According to GGA-PBEsol, wurtzite-stannite Ag₂HgSnSe₄ has a shear modulus of 13 GPa and a Young's modulus of 37 GPa.
According to r²SCAN+rVV10, SbAsSe₃ (Pnma) has a shear modulus of 17 GPa and a Young's modulus of 43 GPa.
According to r²SCAN, CuAuS (Cmcm) has a shear modulus of 11 GPa and a Young's modulus of 32 GPa.
At the r²SCAN level, Ni3RuSi4 (Pm) shows a shear modulus of 108 GPa and a Young's modulus of 275 GPa.
At the r²SCAN+U+rVV10 level, GaMoO₄ (C2/m) shows a shear modulus of 121 GPa and a Young's modulus of 312 GPa.
According to r²SCAN, orthorhombic perovskite MgTiO₃ (Pnma) has a shear modulus of 117 GPa and a Young's modulus of 295 GPa.
According to r²SCAN, Fe2TiAl (Fm-3m) has a shear modulus of 113 GPa and a Young's modulus of 283 GPa.
According to r²SCAN+U, CaNiPd₃O₈ (R3̄m) has a shear modulus of 47 GPa and a Young's modulus of 119 GPa.
At the r²SCAN+rVV10 level, AuSc₃O₆ (P1̄) shows a shear modulus of 83 GPa and a Young's modulus of 217 GPa.
At the r²SCAN level, CaLaIn (P63/mmc) shows a shear modulus of 27 GPa and a Young's modulus of 65 GPa.
At the r²SCAN level, Ca2Nb2O7 (P21/c) shows a shear modulus of 28 GPa and a Young's modulus of 74 GPa.
According to r²SCAN+rVV10, Rb₂AgTaS₄ (Fddd) has a shear modulus of 10 GPa and a Young's modulus of 25 GPa.